We ran r2SCAN on zinc-blende MgTe (+2.4% uniaxial strain along [001], other dimensions held) and found that its strain-induced change in total energy is 3.137 meV atom⁻¹ and its uniaxial stress (+ tensile, − compressive) is 1.195 GPa.
We ran r2SCAN+D3(BJ)-ATM on ordered In0.8Ga0.2As0.8Sb0.2 [I-4m2, no. 119] (+1.5% biaxial strain in the (001) plane) and found that its strain-induced change in total energy is 3.098 meV atom⁻¹ and its average in-plane stress (tensile positive) is 1.149 GPa.
We ran CHGNet 0.3.0 (machine-learned potential) on ordered Sn0.125Ge0.125Si0.75 [Pm, no. 6] (+0.75% shear strain between [100] and [001]) and found that its strain-induced change in total energy is 0.031 meV atom⁻¹ and its shear stress σ_s is 0.070 GPa.
We ran PBEsol on K2YO6I [Fm-3m, no. 225] (+1% biaxial strain in the (001) plane) and found that its strain-induced change in total energy is 2.311 meV atom⁻¹ and its average in-plane stress (tensile positive) is 2.856 GPa.
We ran PBEsol on Be3HgTe4 [P-43m, no. 215] (-1.5% biaxial strain in the (110) plane) and found that its strain-induced change in total energy is 3.808 meV atom⁻¹ and its average in-plane stress (tensile positive) is -1.634 GPa.
We ran PET-MAD-S 1.6+D3(BJ) (machine-learned potential) on rutile SnO2 (+2.4% shear strain between [001] and [110]) and found that its strain-induced change in total energy is 2.050 meV atom⁻¹ and its shear stress σ_s is 2.334 GPa.
We ran r2SCAN on stannite Cu2CdSnS4 [I-42m] (+2.4% uniaxial strain along [001], other dimensions held) and found that its strain-induced change in total energy is 3.358 meV atom⁻¹ and its uniaxial stress (+ tensile, − compressive) is 2.094 GPa.
When IrCu8 [I4/mmm] (-0.75% uniaxial strain along [110]) is calculated with PET-MAD-S 1.6 (machine-learned potential), the strain-induced change in total energy is 0.163 meV atom⁻¹ and the uniaxial stress (+ tensile, − compressive) is -0.590 GPa.